DFT results

## inverse spinel NiFe2O4 [Imma], gap: G0W0, wavelength: 248, period: 100, width: 30, height: 150
r2SCAN with the gap of VASP's G0W0 from r2SCAN, with independent particles results
film RI at 248 nm: 1.88
film k at 248 nm: 1.35

## titanium(II) oxide (TiO) [Fm3̄m, cubic], gap: HSE06, wavelength: 248, period: 100, width: 30, height: 150
PBEsol, with independent particles results
film RI at 248 nm: 0.93
film k at 248 nm: 0.14

## La₂ZnFeO₆ [R3̄, rhombohedral], gap: G0W0, wavelength: 248, period: 100, width: 30, height: 150
r2SCAN with the gap of VASP's G0W0 from r2SCAN, with independent particles results
film RI at 248 nm: 2.00
film k at 248 nm: 1.00

## Sr2NiMoO6 [I4/m], gap: HSE06, wavelength: 248, period: 100, width: 30, height: 180
r2SCAN+U with the gap of HSE06, with independent particles results
film RI at 248 nm: 2.75
film k at 248 nm: 1.60

## Nd2Mn3Sb4S12 [P-1], gap: HSE06, wavelength: 248, period: 100, width: 30, height: 200
r2SCAN with the gap of HSE06, with independent particles results
film RI at 248 nm: 2.95
film k at 248 nm: 2.21

## shandite-type Ni₃Sn₂S₂, gap: HSE06, wavelength: 248, period: 100, width: 30, height: 225
r2SCAN+rVV10, with independent particles results
film RI at 248 nm: 2.18
film k at 248 nm: 1.83

## Ag₃Sn [I4/mmm, tetragonal], gap: HSE06, wavelength: 248, period: 100, width: 30, height: 150
r2SCAN, with independent particles results
film RI at 248 nm: 1.22
film k at 248 nm: 1.69

## MgPt3Ga3 [Ia-3d], gap: HSE06, wavelength: 248, period: 100, width: 30, height: 150
r2SCAN, with independent particles results
film RI at 248 nm: 1.89
film k at 248 nm: 1.97

## AgHg₂AlTe₄ [I4̄2m, tetragonal], gap: G0W0, wavelength: 248, period: 100, width: 30, height: 150
r2SCAN+rVV10 with the gap of G0W0 from r2SCAN, with independent particles results
film RI at 248 nm: 2.61
film k at 248 nm: 1.73

## HoCrTeO₆ [P3̄1c, trigonal], gap: own, wavelength: 248, period: 100, width: 30, height: 150
r2SCAN+U+rVV10, with independent particles results
film RI at 248 nm: 2.62
film k at 248 nm: 0.23

## Ba₄Y₂Fe₂O₁₁ [Pmc2₁, orthorhombic], gap: own, wavelength: 248, period: 100, width: 30, height: 150
r2SCAN+U, with independent particles results
film RI at 248 nm: 1.93
film k at 248 nm: 0.49

## Ca₂PtIrO₆ [C2/m, monoclinic], gap: own, wavelength: 248, period: 100, width: 30, height: 150
r2SCAN with the gap of VASP's r2SCAN, with independent particles results
film RI at 248 nm: 2.52
film k at 248 nm: 1.15

## LuCu₂O₄ [I4₁/a, tetragonal], gap: own, wavelength: 248, period: 100, width: 30, height: 150
r2SCAN with the gap of VASP's r2SCAN, with independent particles results
film RI at 248 nm: 1.82
film k at 248 nm: 0.65

## Ir₂Si [Pnma, orthorhombic], gap: HSE06, wavelength: 248, period: 100, width: 30, height: 150
PBEsol, with independent particles results
film RI at 248 nm: 2.47
film k at 248 nm: 2.31

## CuMgVO₄ [Cmcm, orthorhombic], gap: G0W0, wavelength: 248, period: 100, width: 30, height: 150
r2SCAN with the gap of G0W0 from r2SCAN, with independent particles results
film RI at 248 nm: 1.79
film k at 248 nm: 0.57

## 1T-TiS2 [P-3m1], gap: HSE06, wavelength: 248, period: 100, width: 30, height: 150
r2SCAN with the gap of HSE06, with independent particles results
film RI at 248 nm: 2.68
film k at 248 nm: 2.12

## calcium manganese oxide (CaMnO₃) [Pnma, orthorhombic], gap: HSE06, wavelength: 248, period: 100, width: 30, height: 150
r2SCAN with the gap of HSE06, with independent particles results
film RI at 248 nm: 2.46
film k at 248 nm: 1.87